DFT results

rev-vdW-DF2 with spin-orbit coupling predicts that monolayer SnSe2 on a polar monolayer of α-In2Se3-type Ga2Se3 (1×1 on 1×1 cells, the polar layer strained to fit, the polar layer's dipole away from SnSe2, which lies on its sixfold side) (remark: not checked against measurements) has a SnSe2 VB edge position relative to E_vac below the polar layer of -5.010 eV, a CBM of SnSe2 relative to the CBM of the polar layer of -0.024 eV and a vacuum-aligned CBM of SnSe2 (vacuum reference below the polar layer) of -4.331 eV.